crystal	space group	case	functional	remark	result	expt.
PtLaGeSi	P2_1/m	-	PBEsol	doubtful: it relaxed to a cell whose proportions differ from the given one's by over 8%	DOS near EF (about ±0.2 eV) 0.360 states/eV per atom; arithmetic mean of the Voigt and Reuss shear moduli 57.33 GPa; Young's modulus E in the Hill approximation 148.1 GPa; VRH Poisson's ratio 0.291; vL (polycrystal) 4.628 km/s; polycrystalline transverse sound velocity 2.512 km/s	-
PdRb2SSe (100) surface	Imm2	7.4 Å thick	r²SCAN+rVV10	-	surface energy σ 0.8 J/m^2	-
Hg3Cd2S2Te3	Cm	-	SG4	-	cell volume per atom 30 Å³ per atom	-
Zr2N2AtI	C2/c	-	HSE06+D3	-	cell volume per atom 25 Å³ per atom	-
FeTlK2O4	I-4	-	r2SCAN	not the ground state	cell parameter a 5.972 Å; length of lattice vector c 7.729 Å	-
TiTa5Al2C4	P3m1	Si substituting for Al (next to 6 Al and 6 Ta), 1 in 8	HSE06	-	ΔE_sub 0.5 eV	-
InS (indium monosulfide)	Pnnm	Ga dopant on an In site, site fraction 1/16	DD-r²SCANH	-	theoretical maximum gap around the Fermi energy 2.509 eV; theoretical HOMO-LUMO gap 2.509 eV	undoped InS (orthorhombic, Pnnm): band gap 2.07 eV (4.2 K)
Mg2InBi	P4/mmm	Sb substituting for Bi, 1 in 8	WC	doubtful: it includes the strain energy of another functional's geometry	ΔE_sub -0.1 eV	-
SrCu2O3	Cmmm	Se substituting for O (6-fold site), 1 in 18	MACE-MPA-0 (machine-learned potential)	-	ΔE_sub 3.3 eV	-
Ni7Ca3Si2	R-3m	-	r2SCAN	-	bulk modulus B 108 GPa	-
Al6C3N2	R-3m	Re dopant on an Al site (next to 1 N), site fraction 1/24	HSEsol	-	theoretical HOMO-LUMO gap 0.000 eV	-
FrCdI3	C2/m	-	PET-MAD-S 1.6 (machine-learned potential)	-	formation energy per atom -1.3 eV atom⁻¹	-
Cu4La3P4	Immm	neutral P vacancy (5-fold site), 33-atom supercell	r2SCAN	-	DOS near EF (about ±0.4 eV) 0.405 states/eV per atom	-
Ni2YCaAs2	P6_3/mmc	Zn dopant on a Ni site, site fraction 1/12	r2SCAN	-	cell parameter a 4.029 Å; length of lattice vector c 16.11 Å; average distance from the dopant site to its 3 nearest neighbors 2.396 Å; relative change in mean atomic volume 0.716 %	-
ZnCo2RhSc4	R-3m	-	r2SCAN	-	formation energy per atom -0.5 eV atom⁻¹	-
Al5Ir4Ta (110) surface	P4/mmm	8.3 Å thick	r²SCAN+SOC	-	DOS near EF (about ±0.2 eV) 0.381 states/eV per atom	-
Nb2Al	I4/mcm	neutral Nb vacancy, 24-atom cell	PBEsol	-	DOS near EF (about ±0.4 eV) 0.775 states/eV per atom	-
ThCr2Si2-type Co2NdP2	-	-	PBEsol	-	formation energy per atom -1.1 eV atom⁻¹	-
Ga2MgCa (110) surface	Fm-3m	4.9 Å thick	SG4	doubtful	WF 3.0 eV	-
Al6ZnMgEu2	C222	-	r2SCAN	-	bulk modulus B 58 GPa	-
Ti8CN4	P-4m2	Hf dopant on a Ti site (site 4 of 4), site fraction 1/16	PBEsol	-	DOS near EF (about ±0.4 eV) 0.511 states/eV per atom	-
LiO2Cl	-	Br substituting for Cl in a sheet, 1 in 8	HSE06	doubtful	VBM depth below vacuum 6.2 eV	-
Sb2S3 (antimony(III) sulfide)	P2_1/m	2D slab, number of layers: 2	rVV10	-	hole eff. mass (directional harmonic avg.) 0.862 m0	-
LiCl2 (100) surface	P-1	17.5 Å thick	HSE06	-	VBM depth below vacuum 8.0 eV	-
Y3O	P6_322	neutral Y self-interstitial, yttrium-rich, 24 atoms/cell	HSE06	doubtful: it includes the strain energy of another functional's geometry	energy of formation 2.5 eV	-
Ni2CaP4	Fddd	-	PBEsol	-	DOS near EF (about ±0.4 eV) 0.385 states/eV per atom	-
V3CoNi2	P4/mmm	(110) surface, 3.5 Å film	r²SCAN+rVV10	-	theoretical Eg 0.0 eV	-
CdSrAsI	R-3m	-	optB88-vdW	-	hole eff. mass (directional harmonic avg.) 0.288 m0	-
PbO2 (lead(IV) oxide)	Pnma	(100) facet, 4.1 Å thick	PBEsol+D3(BJ)	-	electron affinity χ 6.8 eV	-
Li4SSe	P4/mmm	N substituting for S, 1 in 4	LDA	-	theoretical maximum gap around the Fermi energy 2.215 eV; theoretical HOMO-LUMO gap 0.000 eV	-
ScLa4Mg3	P4/mmm	-	HSE06	doubtful: it includes the strain energy of another functional's geometry	formation energy per atom -0.1 eV atom⁻¹	-
MnW2Ti (110) surface	F-43m	4.3 Å thick	r2SCAN	-	WF 4.4 eV	-